Simulation summary

| Crystal | Case | Theory | Expectation value of S² (0.4 Å apart) | Expectation value of S² (0.45 Å apart) | Expectation value of S² (0.5 Å apart) | Expectation value of S² (0.6 Å apart) | Expectation value of S² (0.7 Å apart) | Expectation value of S² (0.8 Å apart) |
|---|---|---|---|---|---|---|---|---|
| two-atom system of uncharged Lu and Re in free space | lowest electronic state found, unrestricted calculation | scalar-relativistic r²SCAN | 2.01 | 2.01 | 1.01 | 0.00 | 0.00 | 0.00 |